Computed values

* Li2NbBiO6 in R3, rhombohedral, R3-type order, 60% pairs of dissimilar atoms: PET-OMAD-S (machine-learned potential) energy per atom referenced to the R3-ordered phase with 70% unlike pairs 16.73 meV per atom